{"formula": "bare α-Al2O3(0001)", "case": "surface Al atom (bonded to 3 O, and to Cl of the adsorbate; 0.4 Å above the adsorbate-free surface's top heavy atom) beside the adsorbed product of the step BCl3 → BCl2* + Cl*, coverage 0.73 per nm²", "xc": "r2SCAN ΔSCF on r2SCAN+rVV10 geometries", "remark": "its lab check passed, but had no case like this; its calibration, in a metal, may not carry over; the product may have lower forms", "Al 2p3/2 core ionization energy (relative to the vacuum level of the surface with no adsorbate, calibrated using one experimental peak) [eV]": 80.00}
{"formula": "(2×1)-reconstructed Ge(100) surface with one Ge–SH and one Ge–H per dimer, all Ge–SH on the same side of the row", "case": "Al atom (in C2H6Al; bonded to 2 C, and to 2 S of the surface) of the adsorbed product of the step S-H* + AlMe3 → S-AlMe2* + CH4, coverage 0.78 per nm²", "xc": "r2SCAN ΔSCF on r2SCAN+rVV10 geometries", "remark": "its lab check passed, but had no case like this; its calibration, in a metal, may not carry over; the product may have lower forms", "Al 2p3/2 core ionization energy (relative to the vacuum level of the surface with no adsorbate, calibrated using one experimental peak) [eV]": 77.80}
{"formula": "pristine Al(111)", "case": "surface Al atom (bonded to 9 Al, and to F of the adsorbate; 0.3 Å above the adsorbate-free surface's top heavy atom) beside reacted SF6 (split into F3S (with no bond to the surface) and 3 × F (on Al)), coverage 0.91 per nm²", "xc": "RPBE ΔSCF on r2SCAN+rVV10 geometries", "remark": "its lab check passed, but had no case like this; other products may be lower", "Al 2p3/2 core-level binding energy relative to E_F (calibrated against one experimental peak) [eV]": 72.99, "ΔBE(Al 2p3/2) vs. the substrate peak [eV]": 0.34}
{"formula": "partially F-terminated AlN(0001) (three F to every four top Al atoms)", "case": "surface Al atom (bonded to 3 N, and to C and Zn of the adsorbate; 1.7 Å below the adsorbate-free surface's top heavy atom; one of 2 alike) beside intact adsorbed ZnEt2, coverage 1.00 per nm²", "xc": "HSE06 ΔSCF on r2SCAN+rVV10 geometries", "remark": "its lab check passed, but had no case like this; the slab has an unscreened polarization field; the slab's own field lowers the top's lines by roughly 0.55 eV against the substrate's; its calibration, in a metal, may not carry over; at best metastable, as a reacted form is lower; a bond of the surface opens", "Al 2p3/2 core ionization energy (relative to the vacuum level of the surface with no adsorbate, calibrated using one experimental peak) [eV]": 80.21}
{"formula": "adsorbate-free cubic-phase TaN(100) with structural distortion", "case": "Al atom (bonded to O and 2 C, and to N of the surface) of intact adsorbed AlMe2(OiPr), coverage 0.65 per nm²", "xc": "RPBE ΔSCF on r2SCAN+rVV10 geometries", "remark": "its lab check passed, but had no case like this; the thin slab distorts; the surface is metastable, as it has a lower form; the slab is probably too thin, so it may be 0.4 eV off; its calibration, in a metal, may not carry over", "Al 2p3/2 core-level binding energy relative to E_F (calibrated against one experimental peak) [eV]": 74.06}
{"formula": "α-cristobalite SiO2(101) with 4.9 single silanols per nm²", "case": "Al atom (bonded to 3 O, and to O of the surface) of intact adsorbed Al(OEt)3, coverage 0.61 per nm²", "xc": "HSE06 ΔSCF on r2SCAN+rVV10 geometries", "remark": "its lab check passed, but had no case like this; its calibration, in a metal, may not carry over", "Al 2p3/2 core ionization energy (relative to the vacuum level of the surface with no adsorbate, calibrated using one experimental peak) [eV]": 79.60}
{"formula": "hydroxylated (-111) surface of monoclinic ZrO2 with 4.5 bridging OH groups per nm²", "case": "Al atom (bonded to 2 C and Cl, and to 2 O of the surface) of intact adsorbed AlMe2Cl, coverage 0.75 per nm²", "xc": "r2SCAN ΔSCF on r2SCAN+rVV10 geometries", "remark": "its lab check passed, but had no case like this; partly dissociated, with a bond stretched by over 18%; its calibration, in a metal, may not carry over; a bond of the surface opens", "Al 2p3/2 core ionization energy (relative to the vacuum level of the surface with no adsorbate, calibrated using one experimental peak) [eV]": 77.74}